SOGGA11 run on Ta2NbSi3C6 [P3m1], Ge at the C position (site 6 of 6), 1 in 24 finished: density of electronic states g(E) within roughly 0.4 eV on either side of the Fermi level = 0.230 states/eV per atom
r²SCAN+SOC run on HfCu4Al [F-43m], neutral Cu-on-Hf antisite defect, 48-atom cell, from the pure elements (remark: doubtful: it includes the strain energy of another functional's geometry) finished: defect formation energy = 0.4 eV
r²SCAN+SOC run on HfPtGe [P-62m] (remark: doubtful: it includes the strain energy of another functional's geometry) finished: formation energy from the elements = -0.9 eV atom⁻¹
PBEsol+U run on Mg2HgZn5S8 [P3m1], Sb at the S position (site 3 of 8), 1 in 24 (remark: doubtful: the moment doesn't fit the electron count, so bands are partly filled on this k-mesh) finished: net spin magnetic moment per cell = 0.718 μB, highest spin moment of any atom = 0.168 μB
HSE run on Ir3Rh [Pm-3m], (111) surface, 8.8 Å film (remark: doubtful: it includes the strain energy of another functional's geometry) finished: surface energy = 2.6 J/m2
v2-sregTM run on UIr3B2 [P6/mmm], Fe at the Ir position, 1 in 18 finished: density of electronic states g(E) within roughly 0.4 eV on either side of the Fermi level = 0.753 states/eV per atom, degree of spin polarisation around E_F = 49.23 %, net spin magnetic moment per cell = 12.78 μB, highest spin moment of any atom = 2.097 μB
HSEsol run on Ba4TiRu3O12 [R-3m], K at the Ba position (site 2 of 2), 1 in 8 finished: net spin magnetic moment per cell = 9 μB, highest spin moment of any atom = 1.549 μB
GGA-PBEsol run on β-Mg2Si, (111) face, 7.3 Å film finished: conduction band minimum below the vacuum level = 2.8 eV